Simulation summary

| crystal | case | method | remark | log10(net TOF / s⁻¹) at 150 °C, without competing reactions | log10(net TOF / s⁻¹) at 250 °C, without competing reactions | log10(net TOF / s⁻¹) at 350 °C, without competing reactions |
|---|---|---|---|---|---|---|
| a-SiO2 with an OH site density of 4.1 sites/nm² | reaction O-H* + Hf(OtBu)4 → O-Hf(OtBu)3* + tBuOH (Hf(OtBu)4 = tetrakis(tert-butoxo)hafnium) at a full inhibitor layer of bis(dimethylamino)dimethylsilane (bound by SiMe2(NMe2)2 + H* → SiC4H12N* + C2H7N; 2.1 per nm²), 1.45 nm² cell, gas at 10 Pa | transition-state theory on HSE06-D3(BJ)//r2SCAN+rVV10 | not checked against measurements; crowded by its periodic images; one patch of a glass that a learned potential made; the slab has a lower form; with estimated vibrations | -17.1 | -15.0 | -13.6 |